Calculated properties

ZnF* → Zn* + F* on Pt(111) by r2SCAN+rVV10//rev-vdW-DF2 (remark: this method puts whole depositions too far uphill) => reaction energy (each species adsorbed separately) 1.20 eV
beta-Ga$_{2}$O$_{3}$ [C2/m], substitutional palladium on the gallium site, octahedral Ga site, charge +1, no free-carrier scattering, 1e20 defects/cm³, averaged over directions by r2SCAN + T-matrix and Boltzmann transport (remark: this method missed its lab check on dopants that give free carriers) => lattice thermal conductivity at 300 K (with only the defect's mass change) 18.2 W/(m K)
3C-CSi, pair made of substitutional boron on the carbon site and substitutional phosphorus on the silicon site, 3C polytype, charge +1, spin 1/2, about Cs symmetry, nucleus: Si with 3 C at 1.87 to 1.90 Å and 1 B at 2.01 Å, 2.01 Å from the atom with the most spin, mean of 2 alike by HSE06 (remark: probably depends on the cell's size; the isotropic part lacks core polarization) => principal ²⁹Si hyperfine value (smallest in size) 9.04 MHz, principal ²⁹Si hyperfine value (middle in size) 10.8 MHz, principal ²⁹Si hyperfine value (largest in size) -35.6 MHz
RhF$_{5}$ + SiCl$_{3}$F abstraction channel of the gas-phase RhF$_{6}$ + SiCl$_{3}$ reaction by ωB97X-D3(BJ) => Rh-F distance (reacting bond in the first reactant) 1.81 Å, Rh-F Mayer bond order (reacting bond in the first reactant) 0.90, Hirshfeld charge on the Rh in the first reactant 1.05 e
C absorbed interstitially beneath the Ni-terminated (100) surface of δ-phase Ni$_{2}$Si, axes b < a < c, 1.9 C atoms/nm², most stable site up to 2.15 Å deep by rev-vdW-DF2 (remark: this method missed its lab check on pure metals) => energy relative to C on the surface 0.35 eV
wurtzite AlN [P63mc], Ru on Al's site, charge +2, spin 1/2, about Cs symmetry, nucleus: Al with 4 N at 1.86 to 1.96 Å, 3.18 Å from the atom with the most spin, mean of 2 alike by PBEsol on HSE06 geometries => quadrupole coupling eQVzz/h of ²⁷Al 8.11 MHz, net spin on the atom (in its Voronoi cell) 0.010 electrons
a-Nb$_{2}$O$_{5}$, reaction Nb-O + HBr → Nb-Br + H-O of one molecule with one Nb-O bond, at one 2.15 Å bond picked for a low product, with the attacked Nb bonded to 6 O, and the leaving O to 3 Nb at angles of 100° and 103° to the bond by r2SCAN+rVV10 (remark: this method missed its lab check on reaction energies; a learned potential made the glass; other bonds change too; the search is unsure in glasses with a metal; the molecule splits at another bond first; the attacked bond doesn't fully break) => free energy of reaction (each gas at 1 bar, 25 °C) -0.19 eV, free energy of reaction (each gas at 1 bar, 400 °C) 0.42 eV, free energy of reaction (each gas at 1 bar, 900 °C) 1.21 eV
the W2N (fcc metal with ordered N in half of its octahedral holes)(001) / hcp Ru(0001) junction, listed from the bottom up, matched at 5:15 surface cells, strained by up to 1.8%, each crystal's close-packed rows turned from the last one's by 4° by r2SCAN + Landauer transport (remark: this method missed its lab check on sharp joins of pure metals; an idealized interface; may not be converged; it has moments that may be an artifact) => specific resistance 1.74 fΩ m², mean electron reflection probability (incident from the lower W2N) 48.5 %, mean electron reflection probability (incident from the upper Ru) 78.5 %, Landauer conductance per area 0.3650 ×10¹⁵ S/m²
fluorinated m-ZrO$_{2}$(-111) with 18.0 F/nm², reaction Zr* + 4 F* + 2 HBr(g) → Zr vacancy + ZrF2Br2(g) + 2 HF(g) at a top Zr atom (originally bonded to 6 F; already out on the surface, 6.4 Å from its lattice site), in a rebuilt form of the surface, 1.33 nm² cell by HSE06-D3(BJ)//r2SCAN+rVV10 (remark: r2SCAN+rVV10 missed its lab check on which materials etch; the surface has many rebuilt forms, and lower ones may exist; the surface is metastable, as it has a lower form) => overall reaction energy per atom removed 2.70 eV
H–Si(100)(2×1) with one Si–H bond per dimer atom, C atom (in C2HCoO2; bonded to O and Co; one of 2 alike) of the adsorbed product of the step Si-H* + CoCp(CO)2 → Si-Co(CO)2* + CpH, coverage 0.85 per nm² by r2SCAN on r2SCAN+rVV10 geometries (remark: the product may have lower forms; less sure, as electrons probably drifted into a level that the hole pulls down) => Bader charge of C (with the core hole, counting its charge) 0.39 e, adsorbate's gain of Bader electrons with the core hole (which overstates the charge transfer) 0.58
amorphous In-Ga oxide (In:Ga = 1:2), O atom (of a hydroxyl; neighbours Ga at 1.90 Å (which has 4 O), Ga at 1.95 Å (5 O); H at 1.002 Å; 1.0 Å from the defect) at interstitial H (charge +1; as a hydroxyl; nearest metals Ga at 2.2 Å, Ga at 2.4 Å, Ga at 2.5 Å, In at 2.9 Å and Ga at 3.3 Å), 1 eV broadening, energy scale calibrated to ZnO's measured peak by r2SCAN with a full core hole (remark: such values missed their lab check; a learned potential made the glass) => onset of the O K-edge absorption (where the cross-section reaches 0.25 Mb) 533.61 eV, centroid of the O K-edge absorption (over 528 to 548 eV) 539.90 eV, peak energy of the O K-edge absorption (1st of 2 peaks) 537.2 eV, peak energy of the O K-edge absorption (2nd of 2 peaks) 539.9 eV
zinc-blende Si$_{0.5}$Ge$_{0.5}$, pair made of substitutional antimony on the silicon site and an oxygen interstitial, an ordered alloy, charge -1, atom: Sb with 4 Ge at 2.59 to 2.63 Å and 1 O at 2.63 Å, part of the defect by PBEsol ΔSCF on r2SCAN geometries (remark: such values missed their lab check, which had only other elements; one k-point can split like atoms by about 0.3 eV) => core-level Sb 3d binding-energy shift (relative to Sb on Si's site at charge +1) -0.65 eV
ordered AlSb$_{0.5}$As$_{0.5}$ [P-4m2], substitutional scandium on the aluminum site, an ordered alloy by DD-RSH-CAM => only stable charge 0.00 e
amorphous In-Zn oxide (In:Zn = 5:1), In atom (bonded to 5 O; 3.45 Å from the defect) at an O vacancy holding two H (charge 0; as two H on metals; the missing O was bonded to 3 In; nearest metals In at 1.8 Å, In at 2.2 Å, In at 2.3 Å, In at 3.1 Å and In at 3.3 Å) by HSE06 on r2SCAN geometries (remark: such values missed their lab check, which had only other elements; a learned potential made the glass; includes a lasting rearrangement of the glass) => quadrupole coupling C_Q of ¹¹⁵In -135 MHz
amorphous Ga-Zn mixed oxide with a molar Ga-to-Zn ratio of 1:5, Zn atom (bonded to 4 O; 3.02 Å from the defect) at an O vacancy with one H 2.3 Å away (charge -1; as H on metal; the missing O was bonded to 1 Ga and 3 Zn; the metals nearest to the vacant site are Zn at 1.3 Å, Ga at 1.5 Å, Zn at 2.0 Å, Zn at 2.4 Å and Zn at 3.5 Å) by r²SCAN (remark: not checked against measurements; a learned potential made the glass; metals trap two of the electrons, and in HSE06 such forms are almost never as stable as charge +1; without the cell's charged background, about 0.2 eV higher per unit of positive charge; with the core hole its sign may differ) => initial-state Zn 1s binding-energy shift (relative to its element's mean in the defect-free film) -0.15 eV, initial-state Zn 1s binding-energy shift (relative to the same atom without the defect) 0.25 eV
amorphous In-Ga-Zn-O (In:Ga:Zn = 1:3:6), H atom (neighbours Zn at 1.65 Å (which has 3 O), Zn at 1.66 Å (3 O); nearest O at 2.59 and 2.65 Å) at an O vacancy holding one H (charge -1; as H on metal; the missing O was bonded to 1 In, 1 Ga and 2 Zn; nearest metals Zn at 1.9 Å, Zn at 2.0 Å, Ga at 2.0 Å, In at 2.2 Å and Zn at 2.8 Å) by r²SCAN (remark: such values missed their lab check, which had only other elements; a learned potential made the glass; it may ionize in a larger cell; metals trap two of the electrons, and in HSE06 such forms are almost never as stable as charge +1) => quadrupole coupling C_Q of ²H 0.089 MHz, field-gradient asymmetry η 0.10
thermal atomic layer deposition of Cu on Cu(111) using [CuI]3 and CH$_{3}$CH$_{2}$OH, doses: 10 Pa for 2 s then 100 Pa for 10 s, with 5 s purges by a mean-field microkinetic model on rev-vdW-DF2 (worse than guessing on published processes) (remark: this model missed its lab check; growth may be false or begin too cold, as the functionals may put it too far downhill; no growth of Cu) => net Cu growth per cycle (200 °C) 0.00 atoms/nm², net Cu growth per cycle (300 °C) 0.14 atoms/nm²
S-doped Ge (Fd-3m, 3.12 at.% substitutional S, 1.4×10²¹ cm⁻³), periodic array of neutral dopants, at the undoped r2SCAN lattice, no spin-orbit coupling, conduction band edge taken at L by LAK on r2SCAN geometries (remark: not checked against measurements; its carriers are neither clearly free nor bound) => calculated mean energy of the impurity band in the gap (above the valence band edge) 0.82 eV, calculated bottom of the impurity band in the gap (above the valence band edge) 0.13 eV, calculated top of the impurity band in the gap (above the valence band edge) 1.08 eV, filling of the impurity band in the gap 95 %, share on S of the impurity band in the gap 12 %, share on S's neighbors of the impurity band in the gap 40 %
hydroxyl-covered monoclinic HfO$_{2}$(-111) with OH densities of 2.3 nm⁻² (terminal) and 2.3 nm⁻² (bridging), O atom (in C8H20N2OTa; bonded to H and Ta, and to Hf of the surface) of the adsorbed product of the step O-Ta(NtBu)(NEt2)2* + H2O → O-Ta(NtBu)(NEt2)(OH)* + HNEt2 (earlier: Ta(NtBu)(NEt2)3 binds at O-H and loses NEt2 as HNEt2), coverage 0.76 per nm² by r2SCAN on r2SCAN+rVV10 geometries (remark: the product may have lower forms) => Bader charge of O (ground state) -1.29 e, Bader charge of O (with the core hole, counting its charge) -0.81 e, adsorbate's gain of Bader electrons with the core hole (which overstates the charge transfer) 0.23
Cl-substituted rutile GeO$_{2}$(110) (initially bare, 2.8 O/nm² replaced, 2 Cl per O), reaction O(surface) + Cl2(g) → 2 Cl(surface) + 1/2 O2(g), 1.07 nm² cell by r2SCAN+rVV10 (remark: not checked against measurements; sensitive to the slab's thickness) => mean reaction energy (from zero up to this coverage) -0.56 eV
aqueous equilibrium [Ce(C2HO4)(H2O)8]³⁺ ⇌ [Ce(C2O4)(H2O)6]²⁺ + 2 H2O + H⁺, ligand, in any protonation state: oxalate by LC-ωPBE-D3(BJ)/SMD//B3LYP-D4 with no outer waters and a literature proton hydration energy (remark: the same calculation in ωB97M-V/SMD missed its lab check; the method's mean absolute error on like measurements is 4.1 log units) => pKa at 25 °C -13.1
gaseous NHBr, name: bromohydridonitrogen by binary-encounter-Bethe (BEB) theory on G0W0 levels//ωB97X-D3(BJ) (remark: not checked against measurements) => electron energy at the peak of the ionization cross section 70 eV
RuCl(CO)₂(ads) → RuCl(CO)(ads) + CO(ads) on mixed-terminated (Al/Ru) RuAl(110) by harmonic transition-state theory on rev-vdW-DF2 (remark: this method missed its lab check on barriers) => log10 of the forward rate constant in s⁻¹ (200 °C) 11.1, log10 of the forward rate constant in s⁻¹ (300 °C) 11.4, log10 of the forward rate constant in s⁻¹ (400 °C) 11.6, log10 of the backward rate constant in s⁻¹ (300 °C, per site at unit coverages) 9.9
amorphous In-Ga-Zn-O (In:Ga:Zn = 3:2:1), O atom (bonded to 3 In and 1 Ga; 3.56 Å from the defect) at an O vacancy holding two H (charge +2; as one H on metal and a hydroxyl; the missing O was bonded to 3 In and 1 Ga; nearest metals In at 2.1 Å, In at 2.2 Å, Ga at 2.4 Å, In at 2.4 Å and Ga at 3.7 Å) by r²SCAN (remark: such values missed their lab check; a learned potential made the glass) => quadrupole coupling C_Q of ¹⁷O 4.70 MHz, field-gradient asymmetry η 0.45